| Formula | Symmetry | Theory | Result |
|---|---|---|---|
| Zn5Al4 | #139 | r2SCAN meta-GGA | ΔHf 0.04 eV/atom |
| NbVNiRh | #47 | r2SCAN meta-GGA | unscreened Drude ħω_p 4.89 eV; lowest principal unscreened plasma frequency 4.58 eV; lowest bulk plasmon energy 9.16 eV; −ε′/ε″ (633 nm) 0.19; solar-weighted absorptance of an optically thick sample 35 %; VLT (10 nm film) 16 % |
| La2YMgC | P4/mmm | r2SCAN meta-GGA | distance between the nearest yttrium and carbon atoms 2.46 angstrom; distance between the nearest lanthanum and carbon atoms 2.68 angstrom; distance between the nearest lanthanum and magnesium atoms 3.64 angstrom |
| Rh2Pt9Cu | #123 | r2SCAN meta-GGA | N(EF) 1.33 per eV per atom |
| K3MgMn2Cl9 | P-3m1 | r²SCAN+U+rVV10 | electron effective mass for density of states calculations 2.3 m_0; conduction-band effective DOS at 300 K 8.6e+19 per cm³; energy separation to the next conduction band of the same spin 0.01 eV; hole eff. mass 4.9 m_0; valence-band density-of-states effective mass 11 m_0; hole effective density of states (Nv) at 300 K 9.6e+20 per cm³ |
| La2Ru2Zn3 | C2/m | r2SCAN meta-GGA | mean La Bader volume 22.7 Å^3; mean Ru Bader volume 22.0 Å^3; mean Zn Bader volume 17.1 Å^3 |
| Ag9AlS6 | #1 | HSE06 hybrid DFT | calculated direct gap Eg^dir 1.01 eV; calculated SOC-corrected band gap 0.96 eV |
| Zr5Rh3 | #193 | r2SCAN meta-GGA | unscreened Drude ħω_p 2.84 eV; lowest principal unscreened plasma frequency 2.17 eV; lowest bulk plasmon energy 11.93 eV; −ε′/ε″ (633 nm) 0.16; solar-weighted absorptance of an optically thick sample 39 %; VLT (10 nm film) 21 % |
| Ba2CuMnAl2F14 | #15 | r²SCAN+U | ΔHf -3.58 eV/atom |
| GaTaSe2 | #187 | r2SCAN meta-GGA | number of electrons in occupied 4s states per Ga atom 1.6; centroid of the occupied Ga 4s PDOS (EF = 0) -4.86 eV; number of electrons in occupied 4p states per Ga atom 1.4; number of electrons in occupied 5d states per Ta atom 4.0; centroid of the occupied Ta 5d PDOS (EF = 0) -2.82 eV; number of electrons in occupied 4p states per Se atom 4.3 |
| Ca8Pd2In | C2/m | r2SCAN meta-GGA | main component Vzz of the EFG tensor at Pd -1.80 ×10²¹ V/m²; η of the EFG at Pd 0.34; unsigned quadrupole coupling constant (QCC) of Pd 28.7 MHz; highest pure quadrupole resonance frequency of palladium 8.43 MHz; main component Vzz of the EFG tensor at In -1.26 ×10²¹ V/m²; η of the EFG at In 0.96 |
| Ca3Zn2Al9 | #71 | r2SCAN meta-GGA | CIELAB lightness L* 84; redness (a*) 1; CIELAB b* -3; C* value in CIELAB color space 3 |
| K3Ce3ZrS8 | R-3m | r²SCAN+rVV10 | magnetization 0.027 T |
| Na4CaH6 | #63 | r2SCAN meta-GGA | volume per atom 13.6 Å3/atom |
| PdSbSe4 | #12 | r²SCAN+rVV10 | distance between the nearest palladium and selenium atoms 2.52 angstrom; distance between the nearest antimony and selenium atoms 2.72 angstrom |
| Rb3AgSe2 | #167 | r²SCAN+rVV10 | number of electrons in occupied 4p states per Rb atom 6.0; occupied Rb 4p band center relative to the valence band maximum -10.59 eV; number of electrons in occupied 4d states per Ag atom 9.8; occupied Ag 4d band center relative to the valence band maximum -3.28 eV; number of electrons in occupied 4p states per Se atom 5.2; occupied Se 4p band center relative to the valence band maximum -0.68 eV |
| NiAuSe2 | #194 | r2SCAN meta-GGA | N(EF) with SOC 0.28 per eV per atom |
| C8H6CrO4 | #2 | r²SCAN+rVV10 | C11 20.1 GPa; C12 7.2 GPa; C13 6.7 GPa; C22 17.4 GPa; C23 6.3 GPa; C33 22.4 GPa |
| SrMg2AuSi | #107 | r2SCAN meta-GGA | ε2 at 3 eV excluding the intraband (Drude) term 11; ε2 at 5 eV excluding the intraband (Drude) term 4.8 |
| CuZnS2 | #115 | r2SCAN meta-GGA | ε2 at 0.5 eV excluding the intraband (Drude) term 28; ε2 at 0.75 eV excluding the intraband (Drude) term 15; ε2 at 1 eV excluding the intraband (Drude) term 6.2; ε2 at 1.25 eV excluding the intraband (Drude) term 2.4; ε2 at 1.5 eV excluding the intraband (Drude) term 0.88; ε2 at 2 eV excluding the intraband (Drude) term 0.86 |
| Sc2RhIrGa4 | #38 | r2SCAN meta-GGA | main component Vzz of the EFG tensor at Rh 4.39 ×10²¹ V/m²; η of the EFG at Rh 0.70 |
| Y2ScRuGa3Ge2 | #38 | r2SCAN meta-GGA | shear modulus 63.6 GPa; modulus of elasticity 157 GPa; Poisson's ratio 0.23; density 6.61 g/cm³; modulus of hydrostatic compression 96.2 GPa; A^U 0.33 |
| Co3Al | #59 | r2SCAN meta-GGA | ΔHf -0.14 eV/atom |
| CeMgSn | #62 | r2SCAN meta-GGA | modulus of the Ce atomic spin moment with SO coupling 1.34 μ_B; net spin moment with SOC 1.91 μB per formula unit |